First-principles data

At the DFT (r2SCAN) level, a nearest-neighbor H_{i}–O_{F} pair in calcium difluoride (CaF2) (Fm-3m) (charge 0) (remark: such values missed their lab check, which had only other elements) shows an initial-state Ca 2p core-level binding-energy shift relative to the perfect crystal, averaged over 3 atoms 2.3 Å from the defect center of -0.08 eV, an initial-state F 1s core-level binding-energy shift relative to the perfect crystal, averaged over 3 atoms 2.5 Å from the defect center of -0.11 eV, a ΔEB(Ca 2p) w.r.t. perfect bulk (initial-state approx., 1 atom, 2.9 Å from defect center) of 0.10 eV, an initial-state F 1s core-level binding-energy shift relative to the perfect crystal, averaged over 3 atoms 3.1 Å from the defect center of 0.01 eV, an initial-state F 1s core-level binding-energy shift relative to the perfect crystal, averaged over 3 atoms 3.4 Å from the defect center of -0.01 eV and a ΔEB(Ca 2p) w.r.t. perfect bulk (initial-state approx., 1 atom, 4.0 Å from defect center) of -0.02 eV.